Rb3CdB5O10 in P21/c, no. 14 | r²SCAN | formation energy from the elements -2.40 eV atom⁻¹
BaGaB4O8(OH)·H2O in C2/c | r²SCAN | formation energy from the elements -2.31 eV atom⁻¹
MnIrGe2 in C2/m, no. 12 | r²SCAN | formation energy from the elements -0.19 eV atom⁻¹
Na3Er2SbTe6 in C2/m, no. 12 | r²SCAN+rVV10 | formation energy from the elements -1.21 eV atom⁻¹
La8IrAg2 in C2/m | r²SCAN | formation energy from the elements -0.26 eV atom⁻¹
RbKAl2Cl8 in R-3, no. 148 | r²SCAN+rVV10 | formation energy from the elements -2.09 eV atom⁻¹
La6PtN4 in Cmcm, no. 63 | r²SCAN | formation energy from the elements -1.34 eV atom⁻¹
Zr2Pd2SnGe in Pm | r²SCAN | formation energy from the elements -0.84 eV atom⁻¹